DFT results

| formula | case | theory | remark | result |
|---|---|---|---|---|
| the aqueous equilibrium [Ga(NH2OH)(H2O)5]³⁺ + NH2OH ⇌ [Ga(NH2OH)2(H2O)4]³⁺ + H2O | ligand, in any protonation state: hydroxylamine | ωB97M-V/SMD//B3LYP-D4 with 12 explicit outer waters plus a DLPNO-CCSD(T) correction found without them | the same calculation in ωB97M-V/SMD missed its lab check; the method's mean absolute error on like measurements is 2.3 log units | log10 of the binding constant at 25 °C 5.6 |
| ligand substitution reaction [In(H2O)6]³⁺ + C3H4N2 → [In(C3H4N2)(H2O)5]³⁺ + H2O in water | ligand, in any protonation state: imidazole | PBE0-D3(BJ)/SMD//B3LYP-D4 with no outer waters | the same calculation in ωB97M-V/SMD missed its lab check; the method's mean absolute error on like measurements is 8.8 log units | log10 of the binding constant at 25 °C 7.2 |
| the aqueous equilibrium [Al(HO2)(H2O)5]²⁺ + HO2⁻ ⇌ [Al(HO2)2(H2O)4]⁺ + H2O | ligand, in any protonation state: peroxide | PBE0-D3(BJ)/SMD//B3LYP-D4 with 12 explicit outer waters | the same calculation in ωB97M-V/SMD missed its lab check; the method's mean absolute error on like measurements is 2.2 log units | log10 of the binding constant at 25 °C 2.5 |
| [Cu(H2O)4]⁺(aq) + C2H7NO(aq) ⇌ [Cu(C2H7NO)(H2O)]⁺(aq) + 3 H2O | ligand, in any protonation state: ethanolamine | PBE0-D3(BJ)/SMD//B3LYP-D4 with 12 explicit outer waters | the same calculation in ωB97M-V/SMD missed its lab check; the method's mean absolute error on like measurements is 2.2 log units | log10 of the binding constant at 25 °C 4.2 |
| solution-phase equilibrium C5H7O2⁻ + [Ru(H2O)6]²⁺ ⇌ [Ru(C5H7O2)(H2O)4]⁺ + 2 H2O (solvent: water) | ligand, in any protonation state: acetylacetonate | ωB97M-V/SMD//B3LYP-D4 with no outer waters | this method missed its lab check; the method's mean absolute error on like measurements is 8.1 log units; a structure keeps a stray imaginary mode | log10 of the binding constant at 25 °C 18.4; standard Gibbs energy of reaction at 25 °C -105.0 kJ/mol |
| complexation equilibrium [Zn(H2O)6]²⁺ + Cl⁻ ⇌ [ZnCl(H2O)5]⁺ + H2O in water | - | ωB97M-V/C-PCM//B3LYP-D4 with no outer waters | the same calculation in ωB97M-V/SMD missed its lab check | log10 of the binding constant at 25 °C 7.1 |
| reaction [SnF3(H2O)3]⁺ + F⁻ ⇌ [SnF4(H2O)2] + H2O in aqueous solution | - | PBE0-D3(BJ)/SMD//B3LYP-D4 with no outer waters | the same calculation in ωB97M-V/SMD missed its lab check; the method's mean absolute error on like measurements is 8.8 log units | log10 of the binding constant at 25 °C 24.5 |
| the aqueous equilibrium [PbCl2(H2O)] + Cl⁻ ⇌ [PbCl3]⁻ + H2O | - | LC-ωPBE-D3(BJ)/SMD//B3LYP-D4 with no outer waters | the same calculation in ωB97M-V/SMD missed its lab check; the method's mean absolute error on like measurements is 8.8 log units | log10 of the binding constant at 25 °C 6.9 |
| the aqueous equilibrium [Co(H2O)6]³⁺ + C3H3N2⁻ ⇌ [Co(C3H4N2)(OH)(H2O)4]²⁺ + H2O | ligand, in any protonation state: pyrazole | ωB97M-V/C-PCM//B3LYP-D4 with no outer waters | the same calculation in ωB97M-V/SMD missed its lab check | log10 of the binding constant at 25 °C 44.2 |
| the aqueous equilibrium [Ga(H2O)6]³⁺ + C3H4N2 ⇌ [Ga(C3H4N2)(H2O)5]³⁺ + H2O | ligand, in any protonation state: imidazole | r2SCAN-D4/SMD//B3LYP-D4 with no outer waters | the same calculation in ωB97M-V/SMD missed its lab check; the method's mean absolute error on like measurements is 8.8 log units | log10 of the binding constant at 25 °C 5.9 |
| reaction [FeCl(H2O)5]⁺ + Cl⁻ ⇌ [FeCl2(H2O)4] + H2O in aqueous solution | - | ωB97M-V/C-PCM//B3LYP-D4 with no outer waters | the same calculation in ωB97M-V/SMD missed its lab check | log10 of the binding constant at 25 °C 3.6 |
| the aqueous equilibrium [InF2(H2O)4]⁺ + F⁻ ⇌ [InF3(H2O)4] | - | DLPNO-CCSD(T)/CBS//B3LYP-D4 plus ωB97M-V/SMD solvation with no outer waters | the same calculation in ωB97M-V/SMD missed its lab check; the method's mean absolute error on like measurements is 9.5 log units; a structure keeps a stray imaginary mode | log10 of the binding constant at 25 °C 14.2 |